DFT results

Task: estimate the HSE06 ΔSCF result for an O atom (bonded to 3 Hf at 2.04 to 2.10 Å; 5.9 Å into the amorphous HfO2 from the interface) in a stack of a-La₂O₃/a-HfO₂ stack (remark: atoms' shifts narrowly missed their lab check; one small model of the interface; includes this model's interface dipole).
Answer: ΔE_B(O 1s) referenced to the average line position inside the a-La₂O₃ layer 1.46 eV

Task: estimate the a collision-limit estimate on CCSD(T)//PBE0-D3(BJ) with Lindemann falloff result for the gas-phase reaction Al(iPr-amd)(CH3)2 → Al(iPr-amd)(CH3) + CH3 (iPr-amd: N,N'-diisopropylacetamidinate) (remark: not checked against measurements).
Answer: upper-limit log10 k (k in s⁻¹) at 300 °C with 100 Pa of N₂ as bath gas -14.4

Task: estimate the rev-vdW-DF2 result for a parallel bilayer of MoSe2 sliding from AbA BcB to AbA CaC stacking (under a vertical pressure of 0.5 GPa, sites lettered from the bottom, anions in capitals) (remark: not checked against measurements).
Answer: lattice constant (fixed at the monolayer value) 3.294 Å, change in the electrostatic potential jump, upper minus lower vacuum 123.4 mV, half the magnitude of the change in 2D out-of-plane polarization on switching 0.546 pC/m, C11 component of the monolayer's 2D stiffness tensor 115.6 N/m and C12 component of the monolayer's 2D stiffness tensor 25.0 N/m

Q: What does r²SCAN ΔSCF on r²SCAN+rVV10 geometries give for a surface Ti atom (bonded to 5 N, and to N of the adsorbate; 0.1 Å below the adsorbate-free surface's top heavy atom; one of 2 alike) beside intact adsorbed SiMe2(NMe2)2 on clean TiN(100) (surface coverage 0.86 nm⁻²) (remark: its lab check passed, but had no case like this; the hole is probably overscreened in this small cell)?
A: The XPS chemical shift of Ti 2p3/2 from the substrate component is 0.15 eV and the final-state contribution to the Ti 2p3/2 core-level shift relative to the substrate peak is -0.11 eV.